DFT results

PBEsol ΔSCF on r2SCAN+rVV10 geometries predicts that a surface Hf atom (bonded to 6 O, and to Cl of the adsorbate; 1.1 Å below the adsorbate-free surface's top heavy atom) beside intact adsorbed BCl3 on HfO$_{2}$(001) (monoclinic, clean surface) (coverage 0.95 × 10¹⁴ cm⁻²) (remark: its lab check passed, but had no case like this; the surface is metastable, as it has a lower form; its calibration, in a metal, may not carry over; at best metastable, as a reacted form is lower; a bond of the surface opens; less sure for a transition metal in a compound) has a Hf 4f7/2 core ionization energy (relative to the vacuum level of the surface with no adsorbate, calibrated using one experimental peak) of 21.51 eV.